First-principles data

ordered NaSbTe0.5Se1.5 (space group Pm, No. 6)
functional: PW91
remark: doubtful: it includes the strain energy of another functional's geometry
enthalpy of mixing ΔH_mix from the R-3m end members NaSbTe2 and NaSbSe2: 9.744 meV atom⁻¹